DFT results

According to HSE06 ΔSCF on r²SCAN+rVV10 geometries, a C atom (bonded to H, 2 C and Ru, and to Cu of the surface; one of 2 alike) of intact adsorbed Ru(EtCp)2 on bare Cu2O(111) (coverage 0.81 per nm²) (remark: not checked against measurements; another termination may be more stable; the surface is metastable, as it has a lower form) has a core-level C 1s binding-energy shift (relative to C bonded to H, 2 C and Ru in gaseous Ru(EtCp)2, a mean over 2 such atoms) of 0.43 eV.
According to HSE06 at r²SCAN's lattice, a complex of S incorporated on the N sublattice and a Ga monovacancy in wurtzite gallium nitride (#186) (trigonal C_3v center, charge q = +1) (remark: the ground state's spin is unsure) has a ⟨d(S–Ga)⟩ over 3 Ga neighbors of the defect S of 2.293 angstrom.
At the HSE06-D3(BJ)//r²SCAN+rVV10 level, the reaction Si-H* + SiH2Me2 → Si-SiHMe2* + H2 (ligand exchange on a hydrogen-ended surface) on Si(100)-(2×1):H (one H per dimer atom) (slab area 1.18 nm² per cell) (remark: not checked against measurements) shows an activation energy E_a measured from the adsorbed state of 2.22 eV, a saddle-point energy relative to the reactant asymptote of 1.82 eV, a reverse energy barrier from the product state before desorption of 2.25 eV and an effective activation barrier E_eff (maximum height of any state above any preceding state, desorption included) of 2.22 eV.
At the r²SCAN level, PtAl2 (Fm-3m) (fluorite-type structure, in biaxial tension in (100), equal strains in the plane, free along its normal) (remark: past the first instability in r2SCAN) shows a strain energy at 12% biaxial strain of 254.3 meV per atom, a strain energy at 14% biaxial strain of 338.3 meV per atom, a strain energy at 16% biaxial strain of 429.2 meV per atom, a strain energy at 18% biaxial strain of 526.3 meV per atom, a strain energy at 20% biaxial strain of 628.7 meV per atom and a strain energy at 22% biaxial strain of 734.8 meV per atom.